When a Ga atom (bonded to 4 O; 2.88 Å from the defect) at an O vacancy (charge +2; the missing O was bonded to 2 In, 1 Ga and 1 Zn; nearest metals In at 2.4 Å, In at 2.5 Å, Zn at 2.5 Å, Ga at 2.9 Å and Ga at 3.4 Å) in InGaZnO4 (amorphous, quench rate = 3 K/ps) is calculated with HSE06 on r²SCAN geometries (remark: such values missed their lab check; a learned potential made the glass), the quadrupole coupling C_Q of ⁷¹Ga is 22.6 MHz.